Computed values

SnHfS$_4$ [P2/m, #10] by r2SCAN+rVV10 → calculated band gap 0.3 eV
NiCrO4 [Cmcm] by r2SCAN+U shifted to the HSE06 gap → refractive index at 589 nm (along a) 2.49, refractive index at 589 nm (along b) 2.49, refractive index at 589 nm (along c) 2.42
Y8BSe3S4 [R-3m] by DFT (r2SCAN) → formation energy -2.0 eV/atom
WC-type molybdenum phosphide by DFT (r2SCAN) → field gradient Vzz (Mo) -0.69 ×10²¹ V/m², field gradient's asymmetry (Mo) 0.00, quadrupole coupling size (Mo) 0.365 MHz, highest NQR line (Mo) 0.110 MHz, field gradient Vzz (P) -0.47 ×10²¹ V/m², field gradient's asymmetry (P) 0.00
NbFeNiO$_4$F$_2$ [Pm, #6] by hybrid DFT (HSE06) → calculated least direct gap 3.35 eV
YbK$_3$At$_6$ [C2, #5] by r2SCAN+rVV10 → volume 48 Å³/atom
BaW$_2$O$_9$Te [Pnma, #62] by DFT (r2SCAN) → electron mass (along b) 7.4 m_e, electron mass (along a) 33 m_e, electron mass (along c) 39 m_e
Na2ReCl6 [R-3] by r2SCAN+rVV10 shifted to the HSE06 gap → refractive index at long wavelengths 1.85, electronic permittivity 3.42, refractive index at 589 nm 1.90, birefringence at long wavelengths 0.012, birefringence at 589 nm 0.015, Abbe number 19
Al$_2$Rb$_2$Sb$_2$O$_7$ [P$\bar{3}$m1, #164] by DFT (r2SCAN) → electron density of states mass 1.2 m_e, effective density of conduction states at 300 K 3.4e+19 per cm³, distance to the next conduction band 1.27 eV, hole mass 5.1 m_e, hole density of states mass 11 m_e, effective density of valence states at 300 K 9.7e+20 per cm³
AgLaTe$_2$ [P2$_1$/c, #14] by r2SCAN+rVV10 → band centre from the valence band top (filled shells, Te 5s) -10.90 eV, electrons per atom (filled shells, Te 5p) 4.6, band centre from the valence band top (filled shells, Te 5p) -2.35 eV
C$_{12}$H$_{15}$ClN$_2$O$_2$S [P$\bar{1}$, #2] by r2SCAN+rVV10 → distance to the next valence band 0.00 eV
FeLa$_2$CaO$_6$ [C2/m, #12] by r2SCAN+U → energy above hull 71 meV/atom, density 5.83 g/cm³
Ta$_2$CrZn$_2$O$_8$ [C2/c, #15] by r2SCAN+U → net magnetic moment 0.0 μB/atom
Al$_3$Ga$_4$Mo$_2$ [C2/m, #12] by DFT (r2SCAN) → reflectance (450 nm) 50 %, reflectance (550 nm) 49 %, reflectance (633 nm) 47 %, reflectance (650 nm) 47 %
TlAuPSe2S [C2/m] by r2SCAN+rVV10 → volume 25 Å³/atom
C$_{10}$H$_{18}$FNO$_3$ [P2$_1$, #4] by r2SCAN+rVV10 → electron mass (along b) 1.1 m_e, electron mass (at 5° from [10−1]) 1.1 m_e, electron mass (along [101]) 1.9 m_e